Calculated properties

1. MgAl2O4 (Pnma): hybrid DFT (HSE06) computed bandgap 6.60 eV
2. C5HfW4 (P63/mmc): DFT (r2SCAN) computed bandgap 0.00 eV
3. Cu16OSe24Sn8Te7Zn8 (P1): HSEsol computed bandgap 0.56 eV
4. BaAl2Te4 (Cccm): hybrid DFT (HSE06) computed bandgap 2.30 eV
5. MgN2Zr (R3m): DFT (r2SCAN) computed bandgap 1.34 eV
6. ClGaHgS2 (I-42d): hybrid DFT (HSE06) computed bandgap 2.53 eV
7. NaS2Sm (R-3m): DD-r²SCANH (remark: 4f levels left out) computed bandgap 3.72 eV
8. Ge2Rh3 (P-3m1): DFT (r2SCAN) computed bandgap 0.00 eV
9. Cd3LaPSe3 (R3m): DD-r²SCANH with spin-orbit coupling computed bandgap 2.03 eV
10. O5Sr3V (P4/ncc): hybrid DFT (HSE06) computed bandgap 2.58 eV
11. ordered Hg0.375Cd0.125Zn0.5Se (P-4): G0W0 with spin-orbit coupling computed bandgap 1.11 eV
12. I2Sb2Sn (P-3m1): DD-r²SCANH with spin-orbit coupling computed bandgap 0.91 eV
13. N2NaTa (P41212): hybrid DFT (HSE06) computed bandgap 3.31 eV
14. Ga7MoSi8O28 (P1): hybrid DFT (HSE06) computed bandgap 3.17 eV
15. Ga3P6N13 (R3m): hybrid DFT (HSE06) computed bandgap 4.87 eV
16. SnSe2 (tin diselenide) (Fd-3m): hybrid DFT (HSE06) computed bandgap 0.93 eV [expt.: SnSe2 (P-3m1): band gap = 1.02 eV]